Simulation summary

The (001) surface plane of tetragonal Al1 F4 In1 (space group I4/mcm, tetragonal) was studied in DFT (r2SCAN) (remark: may be polar), where its γ_surf equals 1.84 J/m².

The (001) surface plane of tetragonal B2 Ir5 P1 (space group I4/mcm, tetragonal) was studied in DFT (r2SCAN) (remark: perhaps lowered by a distortion), where its γ_surf equals 1.47 J/m².

Within DFT (r2SCAN), the (100) surface of Ti5V4C6 (space group P21/m) is found to have a γ_surf of 2.31 J/m².

Within DFT (r2SCAN), the (100) surface plane of tetragonal P2 S3 Sn1 Zn4 (space group I-4m2, tetragonal) is found to have a γ_surf of 0.70 J/m².

Within DFT (r2SCAN), the (110) surface plane of monoclinic Bi1 O4 Y1 (space group P2/c, monoclinic) is found to have a γ_surf of 1.02 J/m².

The (40-1) surface plane of monoclinic B1 N1 Ti2 (space group Cm, monoclinic) was studied in DFT (r2SCAN), where its γ_surf equals 2.42 J/m².

The (101) surface plane of tetragonal Ag2 Si1 Te4 Zn1 (space group I-4, tetragonal) was studied in DFT (r2SCAN), where its γ_surf equals 0.28 J/m².

The (113) surface of RbLa4InTe4 (space group P2/m) was studied in DFT (PBEsol), where its γ_surf equals 0.43 J/m².

Within DFT (r2SCAN), the (102) surface of ErScNi (space group Pnma) (no spin) is found to have a γ_surf of 1.36 J/m².

Within r2SCAN+rVV10, the (0001) surface plane of trigonal Bi7 Se11 (space group P3m1, trigonal) is found to have a γ_surf of 0.15 J/m².

The (010) surface plane of triclinic Br1 In7 Mo1 Sb15 Sn4 Zn4 (space group P1, triclinic) was studied in r2SCAN+rVV10, where its γ_surf equals 0.50 J/m².

The (100) surface plane of orthorhombic Ag1 P3 Si2 (space group Cmc21, orthorhombic) was studied in r2SCAN+rVV10, where its γ_surf equals 0.86 J/m².

The (111) surface plane of scheelite-type RbReO4 was studied in r2SCAN+rVV10, where its γ_surf equals 0.32 J/m².

The (211) surface plane of tetragonal Ir1 V7 (space group I4/mmm, tetragonal) was studied in DFT (r2SCAN), where its γ_surf equals 3.22 J/m².

Within DFT (r2SCAN), the (111) surface plane of tetragonal Ge2 Ni1 (space group P4/mbm, tetragonal) (different surface termination, without spin polarization) is found to have a γ_surf of 0.86 J/m².

Within DFT (r2SCAN), the (011) surface plane of orthorhombic Al1 Li1 Mg2 O4 (space group Pmc21, orthorhombic) (remark: may be polar) is found to have a γ_surf of 1.79 J/m².

Within DFT (r2SCAN), the (111) surface of Ni3IrN (space group Pm-3m) is found to have a γ_surf of 1.97 J/m².

Within r2SCAN+rVV10, the (100) surface plane of monoclinic Bi4 K1 Pt1 Rh3 Sr1 (space group Pm, monoclinic) is found to have a γ_surf of 0.77 J/m².

Within DFT (r2SCAN), the (100) surface plane of tetragonal Ag1 In2 Th4 Zr1 (space group I4/mcm, tetragonal) is found to have a γ_surf of 1.24 J/m².

The (131) surface plane of monoclinic Se3 Zr2 (space group C2/m, monoclinic) was studied in DFT (r2SCAN), where its γ_surf equals 0.55 J/m².

The (107) surface plane of tetragonal Al6 Sc2 Ti1 (space group I41/amd, tetragonal) was studied in DFT (r2SCAN), where its γ_surf equals 1.49 J/m².

The (101) surface plane of tetragonal Co2 Ge1 Si1 Ta2 (space group I-42d, tetragonal) (without spin polarization) was studied in DFT (r2SCAN) (remark: may be polar), where its γ_surf equals 2.97 J/m².

The (100) surface of SiSBr2 (space group C2/c) was studied in DFT (r2SCAN), where its γ_surf equals 0.02 J/m².

Within r2SCAN+rVV10, the (10-2) surface of Li2Ca6Mg3ZrS12 (space group C2/m) is found to have a γ_surf of 0.59 J/m².